- amorphous InGaZnO4 (cooled at 3 K/ps), O atom (bonded to 1 In, 1 Ga and 2 Zn; 3.23 Å from the defect) at interstitial H (charge -1; as H on metal; nearest metals Zn at 1.8 Å, In at 2.0 Å, In at 2.4 Å, Ga at 2.7 Å and Ga at 2.7 Å): LAK on r2SCAN geometries (remark: such values missed their lab check; a learned potential made the glass; usually not the lowest form at this charge) quadrupole coupling C_Q of ¹⁷O 3.35 MHz